Task: estimate the r2SCAN+SOC result for substitutional mercury on the gallium site (site 1 of 3) in Zr3Ga5 in #63 (1 in 20) (remark: doubtful: it includes the strain energy of another functional's geometry).
Answer: substitutional energy 0.89 eV

Q: What does r2SCAN+rVV10 give for substitutional phosphorus on the oxygen site in perovskite strontium ferrate(IV) (1 in 24) (remark: doubtful: it includes the strain energy of another functional's geometry)?
A: The substitutional energy is 3.02 eV.

Q: What does DFT-PBEsol give for substitutional lead on the nickel site in L12 trinickel aluminide (1 in 24)?
A: The substitutional energy is 1.82 eV.

Q: What does DFT-r2SCAN give for substitutional copper on the platinum site (next to 8 Co, 2 Nb and 2 Ti) in Ti2NbCo6Pt3 in #6 (1 in 6) (remark: doubtful: the cells may be in different spin or electronic states, so their differences needn't come from the stated change)?
A: The substitutional energy is -0.17 eV.

Task: estimate the HSE06+D3(BJ) result for substitutional iodine on the selenium site (6-fold site) in Sb2Se2Te in #160 (1 in 14) (remark: doubtful: it includes the strain energy of another functional's geometry).
Answer: substitutional energy 0.69 eV

Task: estimate the DFT-PBEsol result for substitutional germanium on the arsenic site (site 1 of 2) in Al3PAs2 in #186 (1 in 16).
Answer: substitutional energy 1.73 eV

Q: What does SevenNet-l3i5 (machine-learned potential) give for Cl substituting for Te (site 2 of 4) in GeBi4Te7 in P-3m1 (1 in 21) (remark: doubtful: it includes the strain energy of another functional's geometry)?
A: The substitutional energy is -0.87 eV.

Task: estimate the DFT-HSE06 result for Y substituting for Ba in Ba2SrTi3O9 in Cm (1 in 4) (remark: doubtful: it includes the strain energy of another functional's geometry).
Answer: substitutional energy -0.24 eV

Task: estimate the PET-MAD-S 1.6 (machine-learned potential) result for Sn substituting for Ga in Ta2MoGa in P4/mmm (1 in 8).
Answer: substitutional energy 1.05 eV

Task: estimate the DFT (LDA) result for Se substituting for S (2-fold site) in NaBS2 in R-3c (1 in 24) (remark: doubtful: it includes the strain energy of another functional's geometry).
Answer: substitutional energy 0.97 eV

Task: estimate the MACE-MPA-0 (machine-learned potential) result for Pd substituting for Ni in Pt2Ni2GeSi in P4mm (1 in 8).
Answer: substitutional energy 0.15 eV

Task: estimate the DFT-PBEsol result for substitutional lutetium on the strontium site (7-fold site) in Sr4HgPb2 in #166 (1 in 16).
Answer: substitutional energy 0.89 eV

Q: What does SevenNet-l3i5 (machine-learned potential) give for substitutional tellurium on the phosphorus site in chalcopyrite magnesium germanium diphosphide (1 in 16)?
A: The substitutional energy is 0.00 eV.

Q: What does DFT-PBEsol give for As substituting for Te (5-fold site) in a sheet of InSbTe2 (1 in 16)?
A: The substitutional energy is 0.45 eV.

Q: What does DFT-r2SCAN give for substitutional oxygen on the fluorine site (site 1 of 2) in Ba2CdSe2F2 in #115 (1 in 8)?
A: The substitutional energy is 3.61 eV.

Task: estimate the PET-OMat-S (machine-learned potential) result for substitutional titanium on the niobium site in HfNb2Mo3 in #123 (1 in 8).
Answer: substitutional energy 0.14 eV

Task: estimate the DFT-r2SCAN result for substitutional cobalt on the iron site in Ti2MnFePt2Al2 in #115 (1 in 4).
Answer: substitutional energy -0.59 eV

Task: estimate the DFT-r2SCAN result for substitutional bismuth on the germanium site (site 6 of 6) in SnSi6CGe6 in #8 (1 in 18).
Answer: substitutional energy 1.32 eV

Q: What does DFT-HSE06 give for Se substituting for O (site 1 of 2) in CsK2YbP2O8 in P-3m1 (1 in 16) (remark: doubtful: it includes the strain energy of another functional's geometry)?
A: The substitutional energy is 3.02 eV.

Task: estimate the r2SCAN+SOC result for substitutional antimony on the phosphorus site (site 2 of 2) in calcium monophosphide (CaP) in #189 (1 in 36) (remark: doubtful: it includes the strain energy of another functional's geometry).
Answer: substitutional energy 0.80 eV

Task: estimate the DFT-r2SCAN result for substitutional arsenic on the antimony site (next to 3 K and 8 Rb) in Rb4KNaSb2 in #187 (1 in 8).
Answer: substitutional energy 0.34 eV

Task: estimate the DFT-r2SCAN result for substitutional iron on the aluminum site in C38-type manganese aluminum germanide (1 in 8).
Answer: substitutional energy 0.86 eV

Q: What does DFT-PBEsol give for substitutional indium on the hafnium site (4-fold site) in Hf3Ge2 in #127 (1 in 18)?
A: The substitutional energy is 1.49 eV.

Task: estimate the DFT-HSE06 result for substitutional phosphorus on the nitrogen site (site 3 of 8) in GaAl3B4N8 in #8 (1 in 16) (remark: doubtful: it includes the strain energy of another functional's geometry).
Answer: substitutional energy 7.43 eV